Computed values

rev-vdW-DF2 gives Si2Cl6* → SiCl2SiCl3* + Cl* on Co/Si-terminated CoSi(100) with 2.6 acac per nm² (1.56 nm² cell, acac: acetylacetonate) (remark: getting through the layer probably has a higher barrier) a Si-Cl distance in the transition state (breaking bond) of 2.62 Å, a magnitude of the transition state's imaginary frequency (rigid slab) of 68 cm-1, a net Bader charge on the adsorbate in the transition state of -0.84 e and a zero-point correction to the forward barrier of -0.03 eV.
rev-vdW-DF2 predicts that the reaction SiHCl3* → SiHCl2* + Cl* on Si-terminated TaSi2(10-12) precovered with 15.7 F per nm² (1.53 nm² cell) (remark: the layer has a lower arrangement that the search missed; the surface itself rearranges; counts from the reactant's rearranged layer; the top may be too high, as its layer is in a higher form than the reactant's; the search may have missed a lower arrangement of the layer; may include a further rebuilding of the surface; further bonds break past the saddle) has a Si-Cl distance in the transition state (breaking bond) of 2.71 Å, a magnitude of the transition state's imaginary frequency (rigid slab) of 81 cm-1, a net Bader charge on the adsorbate in the transition state of -0.58 e and a zero-point correction to the forward barrier of -0.08 eV.